TlLa3As (space group P63/mmc) by DFT (r2SCAN) -> magnetization M 0.15 μB per atom
Rh2CoSe4 (space group Fd-3m) by DFT (r2SCAN) -> magnetization M 0.00 μB per atom
VCsF3 (space group P63/mmc) by r2SCAN+U+rVV10 -> magnetization M 0.00 μB per atom
Fe4ScSi8 (space group I4/mmm) by DFT (r2SCAN) (remark: the magnetic order is undecided) -> magnetization M 0.00 μB per atom
LiHS (space group Fdd2) by DFT (r2SCAN) -> magnetization M 0.00 μB per atom
Tl2CdF4 (space group Pnnm) by DFT (r2SCAN) -> magnetization M 0.00 μB per atom
PdSr2H4 (space group Pnma) by r2SCANh -> magnetization M 0.00 μB per atom
BiBa2H (space group Pnma) by r2SCAN+rVV10 -> magnetization M 0.00 μB per atom
FeRb2F6 (space group I4/mmm) by DFT (r2SCAN) -> magnetization M 0.44 μB per atom
FeB3O6 (space group P63/m) by r2SCAN+U -> magnetization M 0.00 μB per atom
TiRb2I6 (space group P-3m1) by r2SCAN+rVV10 -> magnetization M 0.00 μB per atom
Cu8Rb3S6 (space group C2/m) by DFT (r2SCAN) -> magnetization M 0.00 μB per atom